compound & symmetry & case & method & work function [eV] \\
\hline
NaV$_3$(PO$_4$)$_3$ & Ima2 & (110) slab, Na-terminated, with 2 O, O and 2 P beneath & r2SCAN & 5.51 \\